Calculated properties

Compound & Symmetry & Theory & Field gradient Vzz at La [10²¹ V/m²] & Asymmetry η of the gradient at La & Frequency of ¹³⁹La's highest NQR line [MHz] & Quadrupole coupling of ¹³⁹La [MHz] \\
\hline
La₃Se₄ & I4̄3d, cubic & r2SCAN+rVV10 & 4.61 & 0.00 & 4.92 & 22.97 \\